Computed values

At the optB88-vdW on rev-vdW-DF2 geometries level, an ordered monolayer of the carboxylic acid C8H8O2 (R-COOH → RCOO* + ½ H2, R = benzyl) on bare (110) surface of NiAl (3.46 molecules/nm², 2 per cell) (remark: this kind of calculation missed its lab check; such changes were mostly too negative; noisy by about 0.05 eV) shows a change in work function on coating of -1.41 eV.
At the HSE06 (partly with r2SCAN force constants) + T-matrix and Boltzmann transport level, B replacing O (B(O)) in cubic indium sesquioxide (1E20 defects/cm3 of charge +5, B shifted off its lattice site (interstitial-like, adjacent vacancy), phonon scattering by carriers not included) (remark: the same calculation in r2SCAN missed its lab check on dopants that give free carriers; the defect's scattering is probably a little low) shows a mean phonon-defect scattering rate from the force-constant change alone (0.5 THz) of 0.35 ns⁻¹, a mean phonon-defect scattering rate from the force-constant change alone (1 THz) of 5.9 ns⁻¹, a mean phonon-defect scattering rate from the force-constant change alone (1.5 THz) of 32 ns⁻¹, a mean phonon-defect scattering rate from the force-constant change alone (2 THz) of 120 ns⁻¹, a mean phonon-defect scattering rate from the force-constant change alone (3 THz) of 210 ns⁻¹ and a mean phonon-defect scattering rate from the force-constant change alone (4 THz) of 180 ns⁻¹.
At the PBEsol ΔSCF on r2SCAN geometries level, a pair made of Cd replacing In and N replacing P (Cd(In)–N(P)) in InP (indium monophosphide) (charge -1, atom: Cd with 1 N at 2.30 Å and 3 P at 2.59 Å, part of the defect) (remark: such values missed their lab check, which had only other elements; one k-point can split like atoms by about 0.3 eV) shows a core-level Cd 3d binding-energy shift (relative to Cd on In's site at charge -1) of 0.04 eV.
According to GGA-PBEsol, the band of the O-H stretch of hydrogen-bonded OH bonded to Al (one mode per cell) at the reacting site after the step O-H* + SiMe3(NMe2) → O-SiMe3* + HNMe2 on (10-10) surface of AlN with one OH group bonded to each outermost aluminum and one hydrogen atom to each outermost nitrogen (supercell cross-section 0.9 nm²) (remark: not checked against measurements; the product may have lower forms) has an infrared intensity (per cell, field normal to the surface) of 3.2 km/mol.
According to spin-polarized r2SCAN+rVV10 on geometries relaxed without spin, a shorted capacitor of polar (Pca21) ZrO2 (001) between RuAl(110) electrodes (8 cation planes thick, CsCl-type RuAl strained to fit the film, abrupt single-domain model, polarization counted from cubic fluorite) (remark: the same calculation in r2SCAN+rVV10 missed its lab check; includes any change in the interface's bonding) has a change in the electron barrier on polarization switching (pointing away from the electrode minus toward it) of -0.41 eV.
At the LAK on r2SCAN geometries level, a Ga atom (bonded to 5 O at 1.86 to 2.03 Å) in amorphous In-Ga oxide (In:Ga = 3:1) (defect-free, quenched sample 7) (remark: such values missed their lab check; a learned potential made the glass) shows a quadrupole coupling C_Q of ⁷¹Ga of 24.2 MHz.
According to rev-vdW-DF2, the reaction SiBr4* → SiBr3* + Br* on Si-terminated Mo5Si3(110) (remark: this method missed its lab check) has an activation barrier from the adsorbed reactant of 0.24 eV and an energy of the transition state relative to the gas-phase reactant of -0.26 eV.
At the HSE06 ΔSCF on r2SCAN+rVV10 geometries level, a C atom (in C5H7O2; bonded to 3 H and C; one of 2 alike) of reacted acetylacetone (enol) (split into C5H7O2 (on La) and H (on O)) on bare hexagonal La2O3(0001) (coverage 0.83 per nm²) (remark: its lab check passed, but had no case like this; other products may be lower; a little less sure, as it converged slowly) shows a core-level C 1s binding energy (from the vacuum level of the adsorbate-free surface, calibrated to one measured line) of 290.02 eV.
At the ωB97M-V/SMD//B3LYP-D4 level, the breaking of the Si-N bond by HF2⁻(aq) in SiN_x modeled as the cluster SiF3-NHSiF3 (3 additional explicit water molecules, 1 M etchant, associative mechanism) (remark: this method missed its lab check; a structure keeps a stray imaginary mode) shows a Gibbs energy of the fourth intermediate relative to the separated reactants (adduct, 25 °C) of -51.8 kJ/mol.
At the LAK on r2SCAN geometries level, an O atom (bonded to 2 Ga and 1 Zn; 3.31 Å from the defect) at interstitial H (charge -1; as a hydroxyl; nearest metals Zn at 2.4 Å, Zn at 2.5 Å, Ga at 2.6 Å, Ga at 2.8 Å and Zn at 3.0 Å) in a-GaZnO (Ga:Zn = 1:1) (remark: such values missed their lab check; a learned potential made the glass; metals trap two of the electrons; includes a lasting rearrangement of the glass) shows a quadrupole coupling C_Q of ¹⁷O of 4.56 MHz.
At the RPBE//r2SCAN+rVV10 level, the removal of one surface atom as AsCl3(g) on initially bare GaAs(110), after adsorbing 3.0 Cl per nm² (1.35 nm² cell) (remark: not checked against measurements; a rebuilt layer, which a real surface needn't reach; an upper bound) shows a removal energy (at the easiest site found, with any ligands taken from the surface) of 3.06 eV.
According to PBEsol on r2SCAN geometries, Sn_i in amorphous ZrB2 (optimized from starting points in the largest free-volume pockets, avg. over sites) (remark: not checked against measurements; a learned potential made the glass) has a solution energy (against bulk Sn) of 1.68 eV.
According to RPBE//r2SCAN+rVV10, the reaction Hf* + 4 F* + 2 CH3CN(g) → Hf vacancy + HfF4(CH3CN)2(g) at a top Hf atom (originally bonded to 6 F; already out on the surface, 6.3 Å from its lattice site) on F-covered monoclinic HfO2(-111), 18.3 F atoms/nm² (with surface reconstruction, 1.31 nm² surface cell) (remark: not checked against measurements; the surface has many rebuilt forms, and lower ones may exist; the surface is metastable, as it has a lower form) has an overall reaction energy per atom removed of 0.22 eV.
At the LAK on r2SCAN geometries level, a Zn atom (bonded to 4 O; 3.25 Å from the defect) at interstitial H (charge +1; as a hydroxyl; nearest metals Ga at 2.4 Å, In at 2.6 Å, In at 2.8 Å, In at 2.9 Å and Zn at 3.2 Å) in amorphous phase of In-Ga-Zn-O with 10:1:1 cation stoichiometry (remark: such values missed their lab check; a learned potential made the glass; includes a lasting rearrangement of the glass) shows a quadrupole coupling C_Q of ⁶⁷Zn of 17.7 MHz.
At the RPBE level, NaCl (common salt) (Fm-3m) (fully relaxed (001)[110] shear deformation) (remark: the same calculation in r2SCAN missed its lab check) shows an ideal shear strength (first peak of the true stress) of 2.18 GPa.
According to r2SCAN on HSE06 geometries, Nb on Zr's site next to interstitial H in monoclinic ZrO2 (P21/c) (charge +1, spin 1/2, about C1 symmetry) has a net spin on all the H atoms of 0.02 electrons, a net spin on all the Nb atoms of 0.73 electrons, a net spin on all the O atoms of 0.19 electrons and a net spin on all the Zr atoms of 0.06 electrons.